Simulation summary

When neutral antisite Zr on the Ti sublattice in ordered Zr0.5Ti0.5N in R-3m, no. 166 (28-atom host supercell, chemical potentials taken from the elemental phases) is calculated with LDA (remark: doubtful: it includes the strain energy of another functional's geometry), the formation energy E_f is -0.2 eV.